First-principles data

| crystal | symmetry | case | theory | remark | net magnetic moment [μB/atom] |
|---|---|---|---|---|---|
| Ir2CoNi | - | (100) film, about 7 Å thick, with Fe for the outermost Co | hybrid DFT (HSE06) | doubtful | 1.1 |
| tetragonal Cs$_2$MoOBr$_5$ | I4mm | (100) face, 3.7 Å thick layer | DFT-LDA | - | 0.1 |
| triclinic Mg$_2$CuAs$_2$O$_8$ | P$\bar{1}$ | (001) face, 12.4 Å thick layer | DFT (PBEsol) | - | 0.1 |
| tetragonal AmOCl | P4/nmm | (100) face, 5.9 Å thick layer | PBEsol+U | - | 2.0 |
| tetragonal sodium strontium cobalt oxide (Na$_2$SrCoO$_4$) | I$\bar{4}$ | (100) face, 11.4 Å thick layer | HISS | - | 0.4 |
| orthorhombic molybdenum bismuth oxide (MoBiO$_4$) | Pnc2 | - | DFT (r2SCAN) | - | 0.2 |
| GdFeO3-type BiMnO$_3$ | - | (001) face, 8.1 Å thick layer | DFT (PBEsol) | - | 0.8 |
| tetragonal UPS | P4/nmm | (100) face, 7.4 Å thick layer | PBEsol+D4 | - | 0.6 |
| MnAu$_8$Cu$_2$ intermetallic | - | (110)-cut slab, thickness t ≈ 8 Å (ordered-cell indices), Ag substitution at the outermost Au sites | WC | - | 0.4 |
| rhombohedral cobalt tin fluoride (CoSnF$_6$) | R$\bar{3}$ | (10$\bar{1}$0) face, 6.0 Å thick layer | WC | - | 0.4 |
| Fe2Pd6Au | Fmmm | (001) surface, 11.7 Å film | hybrid DFT (HSE06) | doubtful: the cells may be in different spin or electronic states, so their differences needn't come from the stated change | 1.0 |
| rhombohedral chromium manganese telluride (CrMn$_3$Te$_8$) | R$\bar{3}$m | - | DFT-LDA | - | 1.0 |
| CaMnIrGe2 | I-4m2 | (100) surface, 8.0 Å film | v2-sregTM | - | 0.7 |
| CoC4N2H4Cl2 | Cmmm | sheet, 2 layers | hybrid DFT (HSE06) | - | 0.2 |
| hexagonal nickel chloride (NiCl$_2$) | P6$_3$mc | isolated sheet, 3 layers thick | HISS | - | 0.7 |
| tetragonal TiMn$_2$Cd intermetallic | P4/mmm | - | r2SCAN-L | doubtful | 1.0 |
| RuAgCu2 | P3m1 | (11-20) surface, 8.0 Å film | DFT-LDA | - | 0.0 |
| Fe2Al | I41/amd | (110) surface, 5.0 Å film | DFT (PBEsol) | - | 1.5 |
| rutile VO$_2$ | - | (110) face, 6.4 Å thick layer | DFT (PBEsol) | - | 0.3 |
| FeCoGa | I4mm | - | DFT (PBEsol) | - | 1.1 |
| monoclinic manganese rhodium chloride (MnRhCl$_6$) | C2 | isolated sheet, 2 layers thick | rev-vdW-DF2 | - | 0.5 |
| tetragonal Hf$_4$CoAg intermetallic | P4/mmm | - | hybrid DFT (HSE06) | - | 0.2 |
| TiCo6Si6 | P6/mmm | - | HSE03 | - | 0.1 |
| tetragonal lanthanum uranium arsenide (LaUAs$_2$) | P4/mmm | (110) face, 5.9 Å thick layer | hybrid DFT (HSE06) | - | 0.7 |